We ran r2SCAN+rVV10 on P4/nmm LaOCl(001) on Fm-3m Ag(100) (remark: this method missed its lab check) and found that its electronic permittivity of the film along the normal is 3.94.
When Si0.5Ge0.5/Si0.0625Ge0.9375 on Si0.5Ge0.5(001) is calculated with HSE06+SOC, the electron barrier from the first layer into the second is 0.233 eV, the hole barrier from the first layer into the second is -0.460 eV, the theoretical first layer's gap is 0.968 eV and the theoretical second layer's gap is 0.741 eV.
We ran DFT (r2SCAN) on largely disordered MoPb on amorphous Al2O3 with 2 O/nm² between them (remark: a learned potential made the glass) and found that its work function of the parted electrode is 4.343 eV and its unrelaxed work of separation is 1.030 J/m².
We ran r2SCAN+rVV10 on C2/c Nb2O5(100) on P42/mnm MoO2(101) (remark: carriers leaked into the film; this method missed its lab check) and found that its electronic permittivity of the film along the normal is 5.81.
We ran HSE06+SOC on a CdTe₀.₁₈₇₅S₀.₈₁₂₅/Al₀.₁₂₅Ga₀.₈₇₅As₀.₁₈₇₅Sb₀.₈₁₂₅ heterostructure on a (110) In₀.₇₅Ga₀.₂₅As substrate (remark: this method failed a lab check: barrier for electrons) and found that its electron barrier from the first layer into the second is 0.661 eV.
We ran DFT (r2SCAN) on (010)-oriented NiGe contact on (001)-oriented germanium, with tellurium substituted for germanium at the interface (sheet concentration of 1.55×10¹⁴ atoms/cm²) (remark: the Fermi level reaches a band edge; a lone dopant may differ; an idealized interface; this method failed its lab check) and found that its electron barrier is 0.07 eV and its hole barrier is 0.29 eV.
When Tl on β-Ga2O3(010) is calculated with DFT (r2SCAN), the interface energy is 1.51 J/m².
We ran a dielectric-dependent hybrid+SOC on β-Al0.5Ga1.5O3/β-Al0.75In0.25GaO3 on β-Al0.75In0.25GaO3(010) and found that its electron barrier from the first layer into the second is 0.047 eV, its theoretical first layer's gap is 5.452 eV and its theoretical second layer's gap is 5.548 eV.
When hexagonal Ru₂B₃(10-11) on top of orthorhombic SiSe₂(010) is calculated with r2SCAN+rVV10 with HSE06 band edges (remark: this method failed a lab check: a barrier's change between two metals on one substrate), the electron barrier is 0.88 eV and the hole barrier is 1.77 eV.
We ran r2SCAN+rVV10 with HSE06 band edges on cubic Fe(110) on top of trigonal AlPO₄(10-10) (remark: this method failed a lab check: a barrier's change between two metals on one substrate) and found that its electron barrier is 1.70 eV and its hole barrier is 6.14 eV.
We ran r2SCAN+rVV10 with HSE06 band edges on orthorhombic Nb₂B₃(010) on top of orthorhombic MgB₄(101) (remark: this method failed a lab check: a barrier's change between two metals on one substrate) and found that its electron barrier is 0.49 eV and its hole barrier is 0.18 eV.
When a crystalline MoTa/a-HfO₂ stack, with 2 O/nm² at the interface is calculated with DFT (r2SCAN) (remark: a learned potential made the glass), the work function of the parted electrode is 4.809 eV and the unrelaxed work of separation is 2.794 J/m².